Computed values

Task: estimate the PBEsol result for MgMoIr2 (space group P4/mmm) (remark: doubtful).
Answer: phonon-limited resistivity at 300 K 11.7 μΩ cm

Q: What does PET-OMat-S (machine-learned potential) give for YScC (space group P2/m) (+0.8% uniaxial strain along [010])?
A: The volume is 20.5 Å³/atom.

Task: estimate the HSE06 result for Cu<sub>2</sub>Ti<sub>4</sub>SbP<sub>5</sub> (space group Fmm2) (remark: doubtful).
Answer: energy of mixing from CuTi2Sb3 and CuTi2P3 in the P-4m2 structure 75.06 meV/atom

Task: estimate the HISS result for Ti<sub>2</sub>IrN (space group R-3m).
Answer: density of states within about 0.2 eV of the Fermi level 0.489 states/eV per atom and mean Fermi velocity 5.253 10⁵ m/s